1. SnGe₂O₆ (P3̄1m, no. 162): r2SCAN calculated E_g 2.35 eV
2. YPtAs (P6₃/mmc, no. 194): r2SCAN calculated E_g 0.00 eV
3. Li₂HgSnSe₄ (I4̄, no. 82): HSE06 calculated E_g 2.16 eV [experiment: Li2HgSnSe4 (Pmn21): band gap 1.93 eV (single crystal)]
4. elpasolite Cs₂LiLaBr₆ (Fm3̄m, no. 225): HSE06 calculated E_g 5.32 eV